First-principles data

## the reaction NH3* → NH2* + H* on Mo(110) precovered with 2.3 acac per nm², 1.75 nm² cell, acac: acetylacetonate
harmonic transition-state theory on r2SCAN+rVV10//rev-vdW-DF2 results
remark: the same calculation in rev-vdW-DF2 missed its lab check on clean surfaces' barriers; the layer has a lower arrangement that the search missed; any barrier to entering the layer is left out
log10 of the reaction probability per collision from the gas (300 °C, if the layer doesn't block it): 0.0

## dissociation of adsorbed Al(CH₃)₂Cl into adsorbed Al(CH₃)₂ and adsorbed Cl on the Al-terminated (100) surface of RuAl precovered with 2.5 ethylcyclopentadienyl (EtCp) per nm², in-plane cell area 1.61 nm²
harmonic transition-state theory on rev-vdW-DF2 results
remark: this method missed its lab check on clean surfaces' barriers; the saddle has no imaginary mode on a rigid slab; the layer rearranges into a higher form than its reference, and a lower one may exist; the search may have missed a lower arrangement of the layer; any barrier to entering the layer is left out; may be too fast, as any rise to the separated fragments isn't counted
log10 of the reaction probability per collision from the gas (300 °C, if the layer doesn't block it): -1.8

## splitting of (CH₃)₂NNH₂* into N(CH₃)₂* and NH₂* on the (0001) face of ruthenium with preadsorbed fluorine at 11.8 × 10¹⁴ cm⁻², in-plane cell area 1.02 nm²
harmonic transition-state theory on rev-vdW-DF2 results
remark: this method missed its lab check on clean surfaces' barriers; the barrier may be too high, as the path starts above the reactants' lowest state; any barrier to entering the layer is left out; may be too fast, as any rise to the separated fragments isn't counted
log10 of the reaction probability per collision from the gas (300 °C, if the layer doesn't block it): -1.5

## elementary step Ni(CO)₄* → Ni(CO)₃* + CO* over the Si termination of NiSi₂(111) in the presence of preadsorbed hydrogen (5.2 atoms/nm²), in-plane cell area 1.15 nm²
harmonic transition-state theory on RPBE//rev-vdW-DF2 results
remark: any barrier to entering the layer is left out; may be too fast, as any rise to the separated fragments isn't counted
log10 of the reaction probability per collision from the gas (300 °C, if the layer doesn't block it): -14.7

## the reaction Rh(CH2CHCH2)(CO)2* → Rh(CH2CHCH)(CO)2* + H* on Al/Rh-terminated RhAl(110) precovered with 4.0 C2H5 per nm², 1.01 nm² cell
harmonic transition-state theory on r2SCAN+rVV10//rev-vdW-DF2 results
remark: the same calculation in rev-vdW-DF2 missed its lab check on clean surfaces' barriers; the barrier may be too high, as the path starts above the reactants' lowest state; the layer rearranges into a higher form than its reference, and a lower one may exist; may be too fast, as any rise to the separated fragments isn't counted
log10 of the reaction probability per collision from the gas (300 °C, if the layer doesn't block it): 0.0

## the reaction HCOOH* → COOH* + H* on Rh(111) precovered with 1.9 acac per nm², 1.57 nm² cell, acac: acetylacetonate
harmonic transition-state theory on RPBE//rev-vdW-DF2 results
remark: any barrier to entering the layer is left out
log10 of the reaction probability per collision from the gas (300 °C, if the layer doesn't block it): -10.5

## the reaction Ir(CH2CHCH2)(CO)3* → Ir(CH2CHCH)(CO)3* + H* on Ir(111) precovered with 3.1 CH2CHCH2 per nm², 1.61 nm² cell
harmonic transition-state theory on rev-vdW-DF2 results
remark: this method missed its lab check on clean surfaces' barriers; the barrier may be far too high, as the path may not begin at the reactant's lowest pose; may be too fast, as any rise to the separated fragments isn't counted
log10 of the reaction probability per collision from the gas (300 °C, if the layer doesn't block it): 0.0

## reaction Co(CO)₃(NO)* → Co(CO)₂(NO)* + CO* on Si-terminated CoSi₂(111) precovered with 3.6 CO per nm², in-plane cell area 1.12 nm²
harmonic transition-state theory on rev-vdW-DF2 results
remark: this method missed its lab check on clean surfaces' barriers; any barrier to entering the layer is left out; may be too fast, as any rise to the separated fragments isn't counted
log10 of the reaction probability per collision from the gas (300 °C, if the layer doesn't block it): -5.1

## SiCl₄* → SiCl₃* + Cl* elementary reaction on Si-terminated NbSi₂ ((101̄2) facet) with an Cl precoverage of 9.1 per nm², in-plane cell area 1.53 nm²
harmonic transition-state theory on rev-vdW-DF2 results
remark: this method missed its lab check on clean surfaces' barriers; the layer has a lower arrangement that the search missed; the barrier may be too high, as the path starts above the reactants' lowest state; the surface itself rearranges; counts from the reactant's rearranged layer; the top may be too high, as its layer is in a higher form than the reactant's; the search may have missed a lower arrangement of the layer; may include a further rebuilding of the surface; the barrier may be too low, as DFT didn't follow the whole path; may be too fast, as any rise to the separated fragments isn't counted
log10 of the reaction probability per collision from the gas (300 °C, if the layer doesn't block it): -18.7

## surface reaction SiH₂I₂_ad → SiH₂I_ad + I_ad on Si-terminated TaSi₂(101̄2) in the presence of 7.9 coadsorbed Br per nm², in-plane cell area 1.53 nm²
harmonic transition-state theory on optB88-vdW//rev-vdW-DF2 results
remark: the same calculation in rev-vdW-DF2 missed its lab check on clean surfaces' barriers; the layer has a lower arrangement that the search missed; the surface itself rearranges; the layer rearranges into a higher form than its reference, and a lower one may exist; may include a further rebuilding of the surface; only an estimate, as no saddle converged
log10 of the reaction probability per collision from the gas (300 °C, if the layer doesn't block it): -22.8

## reaction Ni(CH2CHCH2)(Cp)* → Ni(CH2CHCH)(Cp)* + H* on Ni-terminated δ-Ni2Si(100) (axes b < a < c) precovered with 7.6 H per nm², in-plane cell area 1.05 nm²
harmonic transition-state theory on RPBE//rev-vdW-DF2 results
remark: the barrier may be too high, as the path starts above the reactants' lowest state; the layer rearranges into a higher form than its reference, and a lower one may exist; may be too fast, as any rise to the separated fragments isn't counted
log10 of the reaction probability per collision from the gas (300 °C, if the layer doesn't block it): -17.5

## elementary step Co(CH₂CHCH₂)(CO)₃* → Co(CO)₃* + CH₂CHCH₂* on CoSi(100) (Co/Si termination) precovered with 2.6 CH₂CHCH₂ per nm², in-plane cell area 1.56 nm²
harmonic transition-state theory on optB88-vdW//rev-vdW-DF2 results
remark: the same calculation in rev-vdW-DF2 missed its lab check on clean surfaces' barriers; any barrier to entering the layer is left out; may be too fast, as any rise to the separated fragments isn't counted
log10 of the reaction probability per collision from the gas (300 °C, if the layer doesn't block it): -3.1